DFT results

Within DFT-LDA, LuSi₂NbO₈ (space group I-4m2, tetragonal) is found to have a calculated energy band gap of 2.95 eV.
Au₇Cu (space group C2/m, monoclinic) was studied in MACE-MPA-0 (machine-learned potential), where its lowest zone-center optical phonon frequency (negative if imaginary) equals 42.55 cm^-1.
MgZnSiO4 (space group Imma) was studied in rigid-ion Morse (force field), where its isotropic shear modulus μ (Hill approximation) equals 102.8 GPa, its Young's modulus E in the Hill approximation equals 261.1 GPa, its isotropic Poisson ratio (VRH) equals 0.270, its longitudinal sound velocity v_l (polycrystalline) equals 8.493 km s⁻¹, its transverse wave speed c_T in a polycrystalline solid equals 4.766 km s⁻¹ and its θ_D from elastic constants equals 744.8 K.
Within PBE+D3(BJ), Sn2SSe2Te (space group P3m1) (at 4 GPa) is found to have a length of lattice vector a of 3.725 Å, a c-axis length of 11.82 Å, a volumetric mass density of 6.488 g cm⁻³, an average nearest-neighbor distance of 2.754 Å, a shortest S–neighbor distance in the first coordination shell of 2.613 Å and a longest S bond length in the first coordination shell of 2.613 Å.